{"formula": "GeN8Si5", "sg": "Pm, No. 6", "case": "under biaxial strain of +1.5% in the (001) plane", "xc": "HSE06@PBE", "calculated VBM–CBM gap [eV]": 5.19}